gaseous RhCp(chd)⁻, doublet, rearranged, anion of: (1,3-cyclohexadiene)(cyclopentadienyl)rhodium; ωB97X-D3(BJ) (remark: the ion is at best metastable); zero-point vibrational energy: 5.607 eV
LiRuSn4 (I4/mcm, No. 140), at the r2SCAN equilibrium geometry; HSE06; G/A (ballistic) across (001): 0.457 ×10¹⁵ S/m²; G/A (ballistic) across (100): 0.282 ×10¹⁵ S/m²; G/A (ballistic) across (110): 0.273 ×10¹⁵ S/m²; G/A (ballistic) across (101): 0.364 ×10¹⁵ S/m²; G/A (ballistic) across (111): 0.331 ×10¹⁵ S/m²
amorphous InGaZnO4 cooled from the melt at 270 K/ps, O atom (neighbours Ga at 1.78 Å (which has 4 O), Ga at 1.95 Å (5 O), Ga at 1.96 Å (5 O)), defect-free, melt-quenched sample 7; r2SCAN (remark: not checked against measurements; a learned potential made the glass); initial-state O 1s core-level binding energy shift relative to the O average in the defect-free film: -0.42 eV
amorphous HfO2 film surface with an areal OH density of 6.7/nm², reaction [C5H7O2]* + HfCl4 → Cl* + [C5H7O2]HfCl3* at a full inhibitor layer of acetylacetone (enol) (bound by Hacac + OH* → C5H7O2* + H2O; 3.3 per nm²), supercell area 1.19 nm², p_gas = 10 Pa; transition-state theory on ωB97M-V//r2SCAN+rVV10 (remark: not checked against measurements; from a constrained structure, not a true saddle; one patch of a glass that a learned potential made; the top may be a constrained point on the way into the layer; with estimated vibrations); Arrhenius activation energy Ea with the adsorbed state as initial state, T = 250 °C: 0.09 eV; log10(k/s⁻¹) from the adsorbed state at 250 °C: 12.6; log10 of the forward rate per site in s⁻¹ at 250 °C, ignoring the reverse reaction: 3.9
third transition state in the aqueous cleavage of the Si-N bond of Si(OH)3-NH2 (a cluster model of silicon nitride) by F⁻, 3 further explicit waters, etchant at 1 mol/L, associative path; at this point: H transfer; ωB97M-V/SMD//B3LYP-D4; WBI(Si–N_leaving): 0.39; IAO net charge q(Si) of the central atom: 1.88 e; charge of the departing N atom in the intrinsic atomic orbital basis: -0.77 e
N on O's site in amorphous In-Ga-Zn oxide (In:Ga:Zn = 2:1:3), charge 0, with N bonded to In at 2.17 Å, In at 2.19 Å, In at 2.19 Å; r2SCAN (remark: a learned potential made the glass); Bader effective charge of that N: -1.15 e
HfO2:Al (Pca2₁, 6.25% cation-site substitution, 1.56% of O sites vacant for charge balance), (001) layer, +1% biaxial strain, one quasi-random Hf30Al2O63 structure, lowest polarization-inversion path found with no constraint on the path, 32 formula units; HSE06 on r2SCAN+rVV10 geometries (remark: not checked against measurements); polarization switching barrier: 37.0 meV per formula unit
substrate-free ZrO2 film with a thickness of 8 cation layers, cut parallel to the (111) plane of the polar Pca21 crystal, Ps along c, 1 × (F⁻ adsorbed on the + face, F replacing O on the − face) per cell of area 46 Å²; r2SCAN+rVV10 (remark: not checked against measurements); average Bader charge on the cations of cation plane 1, counting from the surface with positive polarization charge: 2.66 e; average Bader charge on the cations of cation plane 2, counting from the surface with positive polarization charge: 2.68 e; average Bader charge on the cations of cation plane 3, counting from the surface with positive polarization charge: 2.68 e; average Bader charge on the cations of cation plane 4, counting from the surface with positive polarization charge: 2.68 e; average Bader charge on the cations of cation plane 5, counting from the surface with positive polarization charge: 2.68 e; average Bader charge on the cations of cation plane 6, counting from the surface with positive polarization charge: 2.68 e
bare Pt(111), one impact of a neutral 14.3 eV Xe atom, incident at 45° from the normal, on a line that passes 1.17 Å from Pt at the top and 1.94 Å from Pt at the top, slab at 0 K, at the moment of the greatest force on the projectile; RPBE on r2SCAN geometries (remark: not checked against measurements; one trajectory, not a mean); relative potential energy (reference: substrate at rest, projectile far from the surface): 6.87 eV
loss of one H atom from adsorbed (CH3)3CNH to the Mo(110) surface, leaving (CH3)3CN* and H*; harmonic transition-state theory on RPBE//rev-vdW-DF2; log10(k1/s⁻¹), forward step, T = 200 °C: 11.2; log10(k1/s⁻¹), forward step, T = 300 °C: 11.6; log10(k1/s⁻¹), forward step, T = 400 °C: 11.9; log10(k_rev/s⁻¹) at 300 °C, per site at unit coverages: 1.1
uncovered (111) face of copper, N atom (in FN; bonded to F, and to 3 Cu of the surface) of reacted NF3 (split into FN (on Cu) and 2 × F (on Cu)), θ = 1.14 nm⁻²; r2SCAN+rVV10 (remark: other products may be lower); bond length d(N-F): 1.41 Å; length of the shortest bond from nitrogen to surface copper: 1.88 Å; maximum bond length r_max(N–Cu_surf): 1.89 Å; height above the topmost non-hydrogen atom of the adsorbate-free surface: 1.2 Å
an intermediate of the gas-phase ligand exchange RhCp(CO)2 + Al(CH3)3 → Rh(CH3)(CO)2 + Al(CH3)2Cp, singlet, with both the old and the new bonds, off the path; ωB97X-D3(BJ); d(Al–C) for the bond formed by the reaction: 2.14 Å; Al–C Mayer BO (bond made in the reaction): 0.78
amorphous In-Zn oxide (In:Zn = 1:3), O atom (bonded to 1 In and 3 Zn; 3.88 Å from the defect) at interstitial H (charge -1; as a hydroxyl; nearest metals Zn at 2.2 Å, In at 2.4 Å, Zn at 2.5 Å, In at 2.6 Å and Zn at 2.6 Å); r2SCAN (remark: not checked against measurements; a learned potential made the glass; it may ionize in a larger cell; metals trap two of the electrons, and in HSE06 such forms are almost never as stable as charge +1; includes a lasting rearrangement of the glass; without the cell's charged background, about 0.2 eV higher per unit of positive charge; with the core hole its sign may differ); initial-state O 1s core-level binding energy shift relative to the O average in the defect-free film: -0.05 eV; initial-state ΔBE(O 1s) vs. the same atom without the defect: 0.02 eV
gas-phase reaction [GaH2(NMe2)]2 → 2 GaH2(NMe2); ωB97M-V//PBE0-D3(BJ) (remark: not checked against measurements); enthalpy of dissociation at 298 K: 187.6 kJ/mol; reaction Gibbs free energy at 298 K and 1 bar: 131 kJ/mol; reaction Gibbs free energy at 500 K and 1 bar: 92 kJ/mol; reaction Gibbs free energy at 700 K and 1 bar: 54 kJ/mol
PtCu3 (Pm-3m, No. 221); r2SCAN + Boltzmann transport with electron-phonon scattering (remark: this method missed its lab check on Hall coefficients for a constant mean free path); weak-field ordinary Hall coefficient at 295 K: -0.208 ×10⁻¹⁰ m³/C; phonon-limited Hall mobility μH at 295 K: 6.6 cm²/(V s)
Ru adatom on the Al-terminated (100) surface of CsCl-type RuAl, bulk-truncated surface, most stable termination; r2SCAN + transition-state theory with r2SCAN vibrations (remark: this method missed its lab check on pure metals' adatoms; uses lower magnetic states in which it wasn't relaxed); log10 D of the defect itself, not weighted by its concentration, in cm²/s at 300 °C: -15.1; log10 of the surface diffusion coefficient for mass transport times layer thickness, δD_s in cm³/s, at 100 °C for the stoichiometric crystal: -53.3; log10 of the surface diffusion coefficient for mass transport times layer thickness, δD_s in cm³/s, at 300 °C for the stoichiometric crystal: -38.1; log10 of the surface diffusion coefficient for mass transport times layer thickness, δD_s in cm³/s, at 400 °C for the stoichiometric crystal: -33.8
ZrB2 (P6/mmm), Ni migration by the vacancy mechanism, on Zr's site, paired with a vacancy of Zr, rich limits set by the pure elements or spontaneous vacancies, ignoring other compounds; optB86b-vdW on r2SCAN geometries (remark: the same calculation in r2SCAN missed its lab check; may not be converged with the cell's size; an upper bound; a lower path may be missing; diffusion in real samples may be far faster); diffusion activation energy at the equilibrium vacancy concentration under Zr-rich conditions: 9.53 eV; diffusion activation energy at the equilibrium vacancy concentration under B-rich conditions: 6.37 eV
SiBrN(CH3)2/NbSi2(10-12) (Si-terminated); r2SCAN+rVV10//rev-vdW-DF2 (remark: the same calculation in rev-vdW-DF2 missed its lab check); formation energy, gas references CH4, NH3, SiH4, HBr and H2: -0.63 eV
amorphous phase of In-Ga-Zn-O with 1:1:2 cation stoichiometry, O atom (bonded to 1 Ga and 2 Zn; 3.46 Å from the defect) at interstitial H (charge +1; as a hydroxyl; nearest metals Zn at 2.3 Å, Ga at 2.4 Å, Ga at 2.7 Å, Zn at 2.9 Å and Zn at 3.1 Å); HSE06 on r2SCAN geometries (remark: such values missed their lab check; a learned potential made the glass; includes a lasting rearrangement of the glass; the sign means little, as η is near 1); oxygen-17 quadrupolar coupling C_Q: -3.35 MHz
zinc-blende SiGe, mercury dopant on a silicon site, ordered alloy, lowest-energy configuration for each charge state; HSE06 (remark: the spin is unsure; not checked against measurements); ΔEf (q = 0) at a hydrostatic volume change ΔV/V0 = -1.5%: 91 meV; ΔEf (q = 0) at a hydrostatic volume change ΔV/V0 = +1.5%: -90 meV; change in defect formation energy at -2% biaxial strain in the (001) plane, most favorable orientation, charge state 0: 7 meV; change in defect formation energy at +2% biaxial strain in the (001) plane, most favorable orientation, charge state 0: -237 meV; formation energy at -1% strain under [110] uniaxial stress relative to the unstrained crystal, charge state 0, energetically most favourable orientation: 4 meV
gas-phase ion-pair formation e⁻ + Nb(O)Me → NbMe⁺ + O⁻ + e⁻; PBE0-D3(BJ)//ωB97X-D3(BJ) (remark: not checked against measurements); thermochemical onset at 0 K: 12.75 eV
uncovered (0001) face of ruthenium, surface Ru atom (bonded to 9 Ru, and to C and Ga of the adsorbate; 0.1 Å above the adsorbate-free surface's top heavy atom; one of 3 alike) beside intact adsorbed GaEt3, θ = 0.99 nm⁻²; PBEsol ΔSCF on r2SCAN+rVV10 geometries (remark: its lab check passed, but had no case like this; at best metastable, as a reacted form is lower); ruthenium 3d5/2 electron binding energy below the Fermi level after calibration against a single experimental peak: 279.75 eV; Ru 3d5/2 BE shift from the substrate signal: -0.24 eV
gaseous BEt2, name: diethylboron; CCSD(T)//ωB97X-D3(BJ); IE_ad: 5.93 eV
reaction CH3C(O)OOH + SiH(GeH3)(SiH3)2 → CH3COOH + Si(OH)(GeH3)(SiH3)2 in aqueous solution, purely implicit solvation in pure water, undissociated molecules at 1 M; DLPNO-CCSD(T)/CBS//B3LYP-D4 plus ωB97M-V/SMD solvation (remark: checked against only a few measurements); Gibbs free energy of reaction at 25 °C: -404.1 kJ/mol